Calculated properties

r²SCAN hyperfine tensors run on neutral SV center with a back Ge atom in 3C-SiC with 1.1% ¹³C and 0.56% ²⁹Si finished: average number of nuclear-spin memories per center = 0.213